- Cd2SSe (No. 115): PET-MAD-S 1.6 (machine-learned potential) formation energy -0.79 eV/atom
- CuMg2As2O8 (P-1): GGA-PBEsol bulk modulus 73 GPa
- cesium titanium oxide (Cs2Ti2O5) (No. 12): r2SCAN+D3(BJ) (remark: doubtful) mean electron effective mass 3.51 m_e
- AgBiOSe (P4/nmm): MACE-MPA-0+D3(BJ) (machine-learned potential) formation energy -0.78 eV/atom